Simulation summary

HSE06 hybrid DFT run on MnGeO₄ (I4₁md, No. 109) finished: volume = 9.2 A^3/atom
r²SCAN+rVV10 run on Cu₂SiO₃(SeO₃) (P1̄, No. 2) finished: volume = 12.8 A^3/atom
r²SCAN+U run on Ni3GeO5 (P21) finished: volume = 11.2 A^3/atom
r2SCAN meta-GGA run on MoIrAl3 (Pnma) finished: volume = 14.4 A^3/atom
r²SCAN+rVV10 run on LaMg₃InAs₄ (P3m1, No. 156) finished: volume = 25.9 A^3/atom
r²SCAN+U run on Ba₂CuTaO₆ (Fm3̄m, No. 225) finished: volume = 13.1 A^3/atom
r²SCAN+U+rVV10 run on SnVO₂ (Pc, No. 7) finished: volume = 14.4 A^3/atom
r2SCAN meta-GGA run on ordered CoGa₀.₅Al₀.₅ (P6̄m2, No. 187) finished: volume = 12.4 A^3/atom